First-principles data

[hybrid DFT (HSE06)] α-AlCaF5: calculated band gap Eg = 9.65 eV
[an optimally tuned hybrid with spin-orbit coupling] ZnYCsTe3 (Cmcm): calculated band gap Eg = 2.43 eV